vdW-DF-cx run on TiNbC [P-3m1], ordered, space group P-3m1, 25% unlike pairs (remark: doubtful: it includes the strain energy of another functional's geometry) finished: relative energy vs. the P-3m1 ordering with 12% heteroatomic pairs = 20.31 meV per atom
HSE run on ordered InP0.5As0.5 [P-6m2] (remark: doubtful: it includes the strain energy of another functional's geometry) finished: relative energy vs. the P-3m1 ordering with 12% heteroatomic pairs = 2.592 meV per atom